Calculated properties

formula & space group & case & method & remark & result \\
\hline
rutile (TiO$_2$) & - & substitutional iridium on the titanium site, charge 0, spin 1/2, about C2h symmetry, nucleus: O with 1 Ir at 1.96 Å and 2 Ti at 1.97 to 1.98 Å, 1.96 Å from the atom with the most spin, mean of 2 alike & hybrid DFT (HSE06) & - & local p-channel spin population (PAW-sphere projection) 0.055 electrons \\
Ti$_3$SiC$_2$ & P6$_3$/mmc, no. 194 & interstitial silver & RPBE on r2SCAN geometries & not checked against measurements & E$_{sol}$(Ag) vs. bulk Ag 2.22 eV \\
nickel atom replacing aluminum at the Σ3 [1$\bar{1}$0](111) symmetric tilt grain boundary in IrAl of CsCl type & - & one solute atom per 0.62 nm² & DFT (r2SCAN) & not checked against measurements; the solute relaxes over 1 Å off that site & segregation energy at the most stable site, relative to a substitutional site in bulk IrAl (negative = favorable segregation) 0.51 eV \\
α-PdCl$_2$(110) slab & - & reaction Pd* + 2 Cl* + PEt3(g) → Pd vacancy + PdCl2(PEt3)(g) at a top Pd atom (originally bonded to 4 Cl), 1.55 nm² cell & HSE06-D3(BJ)//r2SCAN+rVV10 & not checked against measurements & overall reaction energy per atom removed 2.17 eV \\
α-SiO$_2$(10$\bar{1}$0) quartz with 7.6 vicinal Si–OH per nm² & - & reaction O-H* + WF6 → O-WF5* + HF (first ligand exchange), 1.31 nm² cell & ωB97M-V//r2SCAN+rVV10 & r2SCAN+rVV10 missed its lab check on barriers & transition-state energy relative to the adsorbed state 0.63 eV; TS energy vs. separated reactants 0.28 eV; backward barrier from the adsorbed products 0.13 eV; energetic span δE, max(E$_j$ − E$_i$) with state j after state i, desorption included 0.63 eV \\
Ir in place of one N atom in the top plane of the TiN(100) surface & - & Ir relaxes off the site & BEEF-vdW on rescaled rev-vdW-DF2 geometries & the same calculation in rev-vdW-DF2 missed its lab check on pure metals; run without spin, though it may be magnetic & E$_f$(Ir_N) with μ_Ir from bulk Ir and μ_N = E(NH$_3$, g) − 3/2 E(H$_2$) 2.19 eV; E$_{seg}$ (vs. equivalent site 4.3 Å deep, negative when this site is preferred) -4.56 eV \\
diamond (C) & - & pair made of interstitial hydrogen and boron on a lattice site, net spin 0 μB at charge 0 and 1 μB at charge -1 & DD-r2SCAN & the pair isn't bound at some charges; from an extrapolated curve; such values missed their lab check & energy released on relaxing charge state -1 from the equilibrium geometry of charge state 0 to its own 2.94 eV \\
clean silicon (100) surface with p(2×2) dimer buckling & - & band of the scissor of CH2 bonded to C and N (mixed with the antisymmetric deformation of CH3 bonded to C; antisymmetric deformation of CH3 bonded to N; 2 modes per cell) at the reacting site after the step Hf(NEtMe)4 → Hf(NEtMe)3* + NEtMe*, 1.2 nm² cell & r2SCAN+rVV10 & not checked against measurements; the product may have lower forms & IR intensity per cell with the field normal to the surface 0.5 km/mol \\
O vacancy near the polar 4H-SiC/SiO$_2$ interfaces (model 3) & - & 0.8 Å into the amorphous SiO2 from interface 1, the Si face, (0001), of 4H-SiC against SiO2, at a site bonded to 2 Si & HISS & one site in one model; a metastable level in HSE06; the same calculation in HSE06 missed its lab check & ε(+2/+1) − E$_{VBM}$, 4H-SiC 0.92 eV \\
tetragonal SrTiO3 & I4/mcm & Hg on Ti's site, net spin 1 μB at charge +1 and 0 μB at charge 0, in a metastable form at charge +1 & DFT (r2SCAN) & one charge is never the lowest (negative U); depends on the cell's size; may include a distortion of the host itself & ΔQ (+1/0) 6.66 amu^½ Å; largest shift in atomic position between the relaxed +1 and 0 charge states 0.44 Å \\
normal As-As bond with 2 extra H atoms near the Al$_2$O$_3$/GaAs(001) interface with As termination & - & 1.0 Å into the GaAs from interface 1, the upper As-terminated (001) face of GaAs against Al2O3 & hybrid DFT (HSE06) & one site in one model; not checked against measurements & passivation energy referenced to molecular H$_2$ (negative = exothermic, E$_F$ at mid-gap of GaAs) 0.16 eV \\
SiH$_2$Cl$_2$* → SiH$_2$Cl* + Cl* over Si-terminated NbSi$_2$(10$\bar{1}$2) in the presence of 7.8 CH$_3$ per nm² & - & 1.53 nm² cell & harmonic transition-state theory on r2SCAN+rVV10//rev-vdW-DF2 & the same calculation in rev-vdW-DF2 missed its lab check on clean surfaces' barriers; the surface itself rearranges; the layer rearranges into a higher form than its reference, and a lower one may exist; may include a further rebuilding of the surface & lg(k$_{rev}$/s⁻¹) at 300 °C, site-normalised, unit coverages 0.9 \\